Crystal; Space group; Theory; avg. NN distance at the Au site (4 neighbors) [Å]
Au₂Al₂Se₃Te; C2, no. 5; DFT (PBE); 2.754